reaction Ru(Me-amd)2(CO)2* → Ru(Me-amd)2(CO)* + CO* on Ru(10-15) precovered with 10.6 B per nm², 1.69 nm² cell, Me-amd: N,N'-dimethylacetamidinate
functional: harmonic transition-state theory on RPBE//rev-vdW-DF2
remark: the barrier may be far too high, as the path may not begin at the reactant's lowest pose; the saddle has no imaginary mode on a rigid slab; the surface itself rearranges; the search may have missed a lower arrangement of the layer; may be too fast, as any rise to the separated fragments isn't counted
log10 of the reaction probability per collision from the gas (300 °C): -7.6

the reaction Ir(CH2CHCH2)(CO)3* → Ir(CH2CHCH)(CO)3* + H* on Ir(111) precovered with 5.6 CO per nm², 1.61 nm² cell
functional: harmonic transition-state theory on rev-vdW-DF2
remark: this method missed its lab check on clean surfaces' barriers; the barrier may be far too high, as the path may not begin at the reactant's lowest pose; may be too fast, as any rise to the separated fragments isn't counted
log10 of the reaction probability per collision from the gas (300 °C, if the layer doesn't block it): 0.0

reaction MoH2(EtCp)2* → MoH2(cyclo[C(CH2CH2)CHCHCHCH])(EtCp)* + H* on Mo(110) precovered with 9.1 H per nm², lateral cell area: 1.75 nm²
functional: harmonic transition-state theory on RPBE//rev-vdW-DF2
remark: may be too fast, as any rise to the separated fragments isn't counted
log10 of the reaction probability per collision from the gas (300 °C, if the layer doesn't block it): -0.9

reaction Rh(acac)(cod)* → Rh(CH3C(O)CHC(CH2)O)(cod)* + H* on Rh(111) precovered with 5.7 CO per nm², 1.57 nm² cell, acac: acetylacetonate, cod: 1,5-cyclooctadiene
functional: harmonic transition-state theory on RPBE//rev-vdW-DF2
remark: any barrier to entering the layer is left out; may be too fast, as any rise to the separated fragments isn't counted
log10 of the reaction probability per collision from the gas (300 °C, if the layer doesn't block it): -22.5

reaction Cu(hfac)(cod)* → Cu(cod)* + hfac* on Al-terminated θ-CuAl2(001) precovered with 15.9 Al per nm², 1.83 nm² cell, cod: 1,5-cyclooctadiene, hfac: hexafluoroacetylacetonate
functional: harmonic transition-state theory on r²SCAN+rVV10//rev-vdW-DF2
remark: the same calculation in rev-vdW-DF2 missed its lab check on clean surfaces' barriers; the saddle has no imaginary mode on a rigid slab; may be too fast, as any rise to the separated fragments isn't counted
log10 of the reaction probability per collision from the gas (300 °C): 0.0

reaction NbCl₅* → NbCl₄* + Cl* on Si-terminated NbSi₂(101̄2) precovered with 7.8 Cl per nm², lateral cell area: 1.53 nm²
functional: harmonic transition-state theory on optB88-vdW//rev-vdW-DF2
remark: the same calculation in rev-vdW-DF2 missed its lab check on clean surfaces' barriers; the layer has a lower arrangement that the search missed; the saddle has no imaginary mode on a rigid slab; the surface itself rearranges; the layer rearranges into a higher form than its reference, and a lower one may exist; may be too fast, as any rise to the separated fragments isn't counted
log10 of the reaction probability per collision from the gas (300 °C, if the layer doesn't block it): -24.5

the reaction Mo(PF3)6* → Mo(PF3)5* + PF3* on Si-terminated tetragonal MoSi2(112)
functional: harmonic transition-state theory on RPBE//rev-vdW-DF2
log10 of the reaction probability per collision from the gas (300 °C): -22.3

the reaction MoF6* → MoF5* + F* on Si-terminated Mo3Si(110) precovered with 14.8 F per nm², 1.35 nm² cell
functional: harmonic transition-state theory on RPBE//rev-vdW-DF2
remark: the layer has a lower arrangement that the search missed; the saddle has no imaginary mode on a rigid slab; the surface itself rearranges; the layer rearranges into a higher form than its reference, and a lower one may exist; may include a further rebuilding of the surface; any barrier to entering the layer is left out
log10 of the reaction probability per collision from the gas (300 °C, if the layer doesn't block it): -13.9